With HSE06 ΔSCF on r²SCAN+rVV10 geometries, we obtain for a Si atom (in SiH2; bonded to 2 H, and to 2 O of the surface) of reacted SiH2Cl2 (split into SiH2 (on O) and 2 × Cl (with no bond to the surface)) on MgO(111) after surface hydroxylation, with 13.1 OH/nm² in bridging positions (coverage 1.09 per nm²) (remark: not checked against measurements; other products may be lower) a core-level Si 2p3/2 binding-energy shift (relative to Si bonded to 2 H and 2 Cl in gaseous SiH2Cl2) of -4.13 eV.
Calculations on a Si atom (in C6H14NSi; bonded to N, and to 3 Pt of the surface) of reacted SiH3(NiPr2) (split into C6H14NSi (on Pt) and 3 × H (on Pt)) on clean Pt(111) surface (coverage 0.94 per nm²) with PBEsol ΔSCF on r²SCAN+rVV10 geometries (remark: not checked against measurements; other products may be lower) yield a core-level Si 2p3/2 binding-energy shift (relative to Si bonded to 3 H and N in gaseous SiH3(NiPr2), after adding the adsorbate-free surface's work function) of -0.72 eV.
Calculations on a Si atom (in H2ISi; bonded to 2 H and I, and to F of the surface) of reacted SiH2I2 (split into FH2ISi (with F from the slab, with no bond to the surface) and I (on Ti)) on fluorinated anatase TiO2 (101) with 5.2 terminal F per nm² plus 5.2 bridging F per nm² (coverage 0.86 per nm²) with r²SCAN ΔSCF on r²SCAN+rVV10 geometries (remark: not checked against measurements; other products may be lower) yield a core-level Si 2p3/2 binding-energy shift (relative to Si bonded to 2 H and 2 I in gaseous SiH2I2) of 0.06 eV, an initial-state part of the Si 2p3/2 shift (relative to Si bonded to 2 H and 2 I in gaseous SiH2I2) of 0.42 eV and a final-state (screening) part of the Si 2p3/2 shift (relative to Si bonded to 2 H and 2 I in gaseous SiH2I2) of -0.36 eV.
With HSE06 ΔSCF on r²SCAN+rVV10 geometries, we obtain for a Si atom (bonded to 3 Cl and Si) of intact adsorbed Si2Cl6 on bare m-HfO2(-111) surface (coverage 0.76 per nm²) (remark: not checked against measurements; at best metastable, as a reacted form is lower) a core-level Si 2p3/2 binding-energy shift (relative to Si bonded to 3 Cl and Si in gaseous Si2Cl6) of -1.54 eV.
Calculations on a Si atom (bonded to 2 H and 2 Cl, and to O of the surface) of intact adsorbed SiH2Cl2 on (10-10) surface of AlN with one OH group bound to each outermost aluminum atom and one hydrogen atom to each outermost nitrogen atom (coverage 1.08 per nm²) with HSE06 ΔSCF on r²SCAN+rVV10 geometries (remark: not checked against measurements; the surface is metastable, as it has a lower form) yield a core-level Si 2p3/2 binding-energy shift (relative to Si bonded to 2 H and 2 Cl in gaseous SiH2Cl2) of -1.93 eV.
Calculations on a Si atom (in H8NSi3; bonded to 2 H and N, and to O of the surface; Si-N 1.80 Å, Si-surface O 1.60 Å) of reacted trisilylamine (split into H8NSi3 (on O and Zn) and H (on Zn)) on (0001) face of wurtzite-structure ZnO after hydroxylation, carrying 5.6 OH bridges per nm² (coverage 0.92 per nm²) with PBEsol ΔSCF on r²SCAN+rVV10 geometries (remark: not checked against measurements; the slab has an unscreened polarization field; other products may be lower) yield a core-level Si 2p3/2 binding-energy shift (relative to Si bonded to 3 H and N in gaseous SiH3(NSi2H6)) of -2.70 eV.